Formula  Space group  Method  Result
copper manganese chromium oxide CuMn$_{2}$CrO$_{6}$  P1, #1  HSE06 hybrid DFT  theoretical E$_{g}$ (direct) 1.42 eV
germanium(IV) sulfate  C2/c, #15  r²SCAN+rVV10  elastic constant C$_{44}$ 9.5 GPa; elastic constant C$_{55}$ 36.7 GPa; elastic constant C$_{66}$ 4.5 GPa; elastic constant C$_{15}$ -29.3 GPa; elastic constant C$_{25}$ -5.5 GPa; elastic constant C$_{35}$ -30.6 GPa
K2LiAlH6  R-3m  r2SCAN meta-GGA  energy separation ΔE to the next valence band 0.89 eV
copper niobium germanide Cu$_{2}$NbGe  P4/mmm, #123  r2SCAN meta-GGA  Drude plasma frequency 4.45 eV; RMS Fermi velocity 5.31 ×10⁵ m/s; product of resistivity and mean free path 13.8 ×10⁻¹⁶ Ω m²; lowest plasma frequency ω$_{p}$ 3.59 eV; maximum Drude plasma frequency 4.82 eV; ρλ product along the best axis 11.6 ×10⁻¹⁶ Ω m²
LuCo6Ge6  P6/mmm  r2SCAN meta-GGA  magnetization M 0.00 μB per atom
potassium palladium arsenide K$_{6}$PdAs$_{2}$  R$\bar{3}$m, #166  r²SCAN+rVV10  m$_{e}$* (∥ ab) 0.36 m_0; m$_{e}$*[001] 0.15 m_0
intermetallic Ti$_{4}$NbRu$_{5}$  P4/mmm, #123  r2SCAN meta-GGA  reflectance at 450 nm 64 %; reflectance at 550 nm 59 %; reflectance at 633 nm 58 %; reflectance at 650 nm 57 %
intermetallic SrNi$_{2}$Cu$_{3}$  Cmcm, #63  r2SCAN meta-GGA  reflectance at 450 nm 54 %; reflectance at 550 nm 54 %; reflectance at 633 nm 56 %; reflectance at 650 nm 57 %